## α-quartz SiO2 in P3221, Nb on Si's site
r²SCAN results
d_min(Nb–O), q = +1: 1.84 Å
displacement of Nb from the lattice site in charge state +1: 0.11 Å
d_min(Nb–O), q = 0: 1.90 Å
displacement of Nb from the lattice site in charge state 0: 0.11 Å
d_min(Nb–O), q = -1: 1.81 Å
displacement of Nb from the lattice site in charge state -1: 0.55 Å